First-principles data

| Compound | Symmetry | Theory | Result |
|---|---|---|---|
| TaAuS₂ | P6̄m2, no. 187 | r2SCAN meta-GGA | field gradient Vzz (Ta) -12.9 ×10²¹ V/m²; field gradient's asymmetry (Ta) 0.00; quadrupole coupling size (Ta) 992 MHz; highest NQR line (Ta) 213 MHz; field gradient Vzz (S) 5.94 ×10²¹ V/m²; field gradient's asymmetry (S) 0.00 |
| YLiCsBr₅ | C2/c, no. 15 | r²SCAN+rVV10 | field gradient Vzz (Cs) 7.00 ×10²¹ V/m²; field gradient's asymmetry (Cs) 0.48; quadrupole coupling size (Cs) 0.581 MHz; highest NQR line (Cs) 0.121 MHz; field gradient Vzz (Li) -0.034 ×10²¹ V/m²; field gradient's asymmetry (Li) 0.66 |
| Al₄Co₂₅ | I4̄3m, no. 217 | r2SCAN meta-GGA | field gradient Vzz (Al) 0.48 ×10²¹ V/m²; field gradient's asymmetry (Al) 0.00; quadrupole coupling size (Al) 1.71 MHz; highest NQR line (Al) 0.513 MHz |
| Ga₃AgCa₃Si₂ | P6̄2m, no. 189 | r2SCAN meta-GGA | field gradient Vzz (Ca) -0.82 ×10²¹ V/m²; field gradient's asymmetry (Ca) 0.93; quadrupole coupling size (Ca) 0.813 MHz; highest NQR line (Ca) 0.158 MHz; field gradient Vzz (Ag) -1.98 ×10²¹ V/m²; field gradient's asymmetry (Ag) 0.00 |
| PtTiSc₂N | P4/mmm, no. 123 | r2SCAN meta-GGA | field gradient Vzz (Sc) -5.31 ×10²¹ V/m²; field gradient's asymmetry (Sc) 0.38; quadrupole coupling size (Sc) 28.3 MHz; highest NQR line (Sc) 5.97 MHz; field gradient Vzz (Ti) -12.4 ×10²¹ V/m²; field gradient's asymmetry (Ti) 0.00 |
| Mn₄MgO₈ | Imm2, no. 44 | r²SCAN+U | field gradient Vzz (Mg) 0.57 ×10²¹ V/m²; field gradient's asymmetry (Mg) 0.80; quadrupole coupling size (Mg) 2.73 MHz; highest NQR line (Mg) 0.746 MHz |
| Bi2AsP | R3m | r²SCAN+rVV10 | field gradient Vzz (As) -3.52 ×10²¹ V/m²; field gradient's asymmetry (As) 0.00; quadrupole coupling size (As) 26.5 MHz; highest NQR line (As) 13.2 MHz; field gradient Vzz (P) -2.18 ×10²¹ V/m²; field gradient's asymmetry (P) 0.00 |
| Ti₂CoO₅ | C2/c, no. 15 | r²SCAN+U | field gradient Vzz (Co) -8.98 ×10²¹ V/m²; field gradient's asymmetry (Co) 0.90; quadrupole coupling size (Co) 91.2 MHz; highest NQR line (Co) 17.8 MHz; field gradient Vzz (Ti) 1.43 ×10²¹ V/m²; field gradient's asymmetry (Ti) 0.64 |